* full-Heusler AlFe2Nb: PBE VRH Poisson's ratio 0.249, longitudinal wave speed cL in a polycrystal 7.164 km s⁻¹, transverse elastic wave velocity in the polycrystal 4.141 km s⁻¹, Debye temperature from elastic constants 583.6 K
* Zn2CuIrSc4 (R-3m), on the lattice of Lu4IrCuZn2: r2SCAN+SOC N(E) within ~0.2 eV of EF 0.532 states/eV per atom
* wurtzite GaAs: HSE06+D3(BJ) calculated minimum vertical band gap 1.281 eV; vs experimental value: GaAs (F-43m): band gap 1.43 eV (bulk)
* AlGa2ScS6 (R3): PBEsol calculated minimum vertical band gap 1.603 eV
* Hf2AuAl3 (R-3m), +2.4% biaxial strain in the (11-20) plane, other dimensions held: vdW-DF-cx N(E) within ~0.2 eV of EF 0.722 states/eV per atom, strain-induced change in total energy 19.81 meV per atom, mean biaxial stress (tension positive) 7.178 GPa
* cubic perovskite SnPbO3, at 9 GPa: LDA (remark: doubtful) hole effective mass mh* harmonically averaged over directions 1.366 mₑ
* Sb2Te2S (R3m): PBE+D3(BJ) formation energy -0.17 eV atom⁻¹
* cubic TiBaO3 (Pm-3m): PBEsol cell length a 3.973 Å, mass per unit volume 6.176 g/cm³, mean nearest-neighbor separation 2.151 Å; vs experimental value: a = 3.98 Å (perovskite (E2_1), indexed as cubic perovskite type), density 6 g/cm³ (cubic perovskite, approximate)